Task: estimate the harmonic transition-state theory on optB88-vdW//rev-vdW-DF2 result for the reaction Ru(cymene)(tmm)* → Ru(tmm)* + cymene* on Ru(0001) precovered with 1.9 tmm per nm² (1.59 nm² cell, cymene: p-cymene, tmm: trimethylenemethane) (remark: the same calculation in rev-vdW-DF2 missed its lab check on clean surfaces' barriers; DFT didn't follow the whole path; may be too fast, as any rise to the separated fragments isn't counted).
Answer: log10(kf/s⁻¹) at 200 °C -0.5, log10(kf/s⁻¹) at 300 °C 1.9, log10(kf/s⁻¹) at 400 °C 3.6 and log10 of the reactive sticking coefficient at 300 °C, neglecting site blocking by the layer -5.2

Q: What does harmonic transition-state theory on rev-vdW-DF2 give for Ta(N(CH3)2)4(NH3)* → Ta(N(CH3)2)4(NH2)* + H* on the ε-TaN (10-11) surface terminated in N (remark: this method missed its lab check on barriers)?
A: The log10(kf/s⁻¹) at 200 °C is 9.5, the log10(kf/s⁻¹) at 300 °C is 10.1, the log10(kf/s⁻¹) at 400 °C is 10.6 and the log10 of the reverse rate constant in s⁻¹ at 300 °C, per site at unit coverages is -5.9.

Task: estimate the harmonic transition-state theory on r²SCAN+rVV10//rev-vdW-DF2 result for breakdown of Mo(PF3)6* into Mo(PF3)5* and PF3* on an Mo(110) surface carrying a preadsorbed O layer of 6.8 atoms per nm² (A = 1.75 nm²) (remark: the same calculation in rev-vdW-DF2 missed its lab check on clean surfaces' barriers).
Answer: log10(kf/s⁻¹) at 200 °C -2.5, log10(kf/s⁻¹) at 300 °C 0.4, log10(kf/s⁻¹) at 400 °C 2.4 and log10 of the reactive sticking coefficient at 300 °C, neglecting site blocking by the layer -10.4

Q: What does harmonic transition-state theory on RPBE//rev-vdW-DF2 give for the reaction Rh(EtCp)(CO)2* → Rh(EtCp)(CO)* + CO* on Rh(111) precovered with 5.7 NH per nm² (A = 1.57 nm²) (remark: may be too fast, as any rise to the separated fragments isn't counted)?
A: The log10(kf/s⁻¹) at 200 °C is 10.8, the log10(kf/s⁻¹) at 300 °C is 11.2, the log10(kf/s⁻¹) at 400 °C is 11.4 and the log10 of the reactive sticking coefficient at 300 °C, neglecting site blocking by the layer is -7.1.

Task: estimate the harmonic transition-state theory on r²SCAN+rVV10//rev-vdW-DF2 result for the reaction Ir(C2H4)2(Cp)* → Ir(C2H4)2* + (Cp)* on Ir(111) precovered with 3.7 NH per nm² (A = 1.61 nm²) (remark: the same calculation in rev-vdW-DF2 missed its lab check on clean surfaces' barriers; the layer has a lower arrangement that the search missed; the search may have missed a lower arrangement of the layer; a lower path, on which other bonds change too, may exist; the saddle is mainly another motion than the bond's breaking; may be too fast, as any rise to the separated fragments isn't counted).
Answer: log10(kf/s⁻¹) at 200 °C -3.9, log10(kf/s⁻¹) at 300 °C -1.0, log10(kf/s⁻¹) at 400 °C 1.0 and log10 of the reactive sticking coefficient at 300 °C, neglecting site blocking by the layer -9.1

Q: What does harmonic transition-state theory on RPBE//rev-vdW-DF2 give for the reaction of Al(CH3CH(CH2)CH3)3F* with IrF5* to give Al(CH3CH(CH2)CH3)2F* and Ir(CH3CH(CH2)CH3)F5* on the Al/Ir-terminated (110) surface of IrAl (remark: a bond is so stretched that an adsorbate may be little more than its pieces; the barrier may be far too high, as the path may not begin at the reactant's lowest pose; the path may not begin at the reactant's pose; only an estimate, as no saddle converged)?
A: The log10 of the forward reaction rate per site in s⁻¹ at unit coverages and 200 °C is -0.5, the log10 of the forward reaction rate per site in s⁻¹ at unit coverages and 300 °C is 1.8, the log10 of the forward reaction rate per site in s⁻¹ at unit coverages and 400 °C is 3.4 and the log10 of the reverse rate constant in s⁻¹ at 300 °C, per site at unit coverages is -3.9.

Task: estimate the harmonic transition-state theory on optB88-vdW//rev-vdW-DF2 result for the reaction Ti(CH3CH(CH3)O)4* → Ti(CH3CH(CH3)O)3(CH3C(CH3)O)* + H* on Si-terminated C54-TiSi2(111) precovered with 4.4 I per nm² (A = 1.82 nm²) (remark: the same calculation in rev-vdW-DF2 missed its lab check on clean surfaces' barriers; may be too fast, as any rise to the separated fragments isn't counted).
Answer: log10(kf/s⁻¹) at 200 °C -0.5, log10(kf/s⁻¹) at 300 °C 1.6, log10(kf/s⁻¹) at 400 °C 3.0 and log10 of the reactive sticking coefficient at 300 °C, neglecting site blocking by the layer -7.8

Q: What does harmonic transition-state theory on RPBE//rev-vdW-DF2 give for the surface step ZrBr4* + AlCl2* → AlBrCl2* + ZrBr3* at the Al-terminated (110) facet of D0_23-type ZrAl3?
A: The log10 of the forward reaction rate per site in s⁻¹ at unit coverages and 200 °C is 3.9, the log10 of the forward reaction rate per site in s⁻¹ at unit coverages and 300 °C is 5.4, the log10 of the forward reaction rate per site in s⁻¹ at unit coverages and 400 °C is 6.5 and the log10 of the reverse rate constant in s⁻¹ at 300 °C, per site at unit coverages is 8.3.